Computed values

## TiFe4In [F-43m], +0.8% biaxial strain in the (111) plane
PBEsol results
remark: doubtful
total magnetic moment per atom: 1.00 μ_B/atom

## MgCoIrSn [F-43m]
WC results
total magnetic moment per atom: 0.06 μ_B/atom

## MnZn3Te4 [R3m], spins up-up-down
TPSSh results
total magnetic moment per atom: 0.21 μ_B/atom

## Co3Mo3Ni2 [Pmm2, #25], using the Mo3Co3Pt2 cell parameters
HSE06 results
total magnetic moment per atom: 1.03 μ_B/atom

## AgCo7 [Fm-3m, #225], using the Rh7Ag cell parameters
r²SCAN+rVV10 results
total magnetic moment per atom: 1.75 μ_B/atom

## CoIrScSi [F-43m, #216]
WC results
total magnetic moment per atom: 0.25 μ_B/atom

## Br5Cs2MoO [I4mm, #107]
r²SCAN+rVV10 results
total magnetic moment per atom: 0.11 μ_B/atom

## NbO4V [Pmn2_1, #31]
HISS results
total magnetic moment per atom: 0.33 μ_B/atom

## VSn2TaO8 [Immm]
r²SCAN+rVV10 results
total magnetic moment per atom: 0.17 μ_B/atom

## Rh2Co3 [I4/mmm]
PBEsol results
total magnetic moment per atom: 1.01 μ_B/atom

## NiGa2S4 [C2/m], -3% biaxial strain in the (001) plane
rev-vdW-DF2 results
total magnetic moment per atom: 0.00 μ_B/atom

## Mn2NiO6W [R3, #146]
PBE+U results
total magnetic moment per atom: 0.20 μ_B/atom